DFT results

At the HSE06@PBE level, K$_{5}$PH$_{2}$ in P4/mmm, no. 123 shows a calculated band gap of 1.22 eV.